DFT results

α-cristobalite SiO2(101) with a surface fluorine density of 4.9 nm⁻², etch step (*O)2SiF2 + CF3(g) → (*O)SiF2• + *OCF3 (CF3• breaking the Si-O back bond, from the O side; once the site has reacted with 1 HF), in-plane cell area of 1.63 nm² by HSE06-D3(BJ)//r2SCAN+rVV10 with a ωB97M-V cluster correction (remark: r2SCAN+rVV10 missed its lab check on barriers; a lower path may exist; other bonds change too; semilocal DFT tends to lower or remove radicals' barriers) -> activation barrier (from the adsorbed state) 2.89 eV, transition-state energy (relative to the separated reactants) 2.74 eV, reverse barrier 2.71 eV, overall barrier (largest rise from any state to a later one) 2.89 eV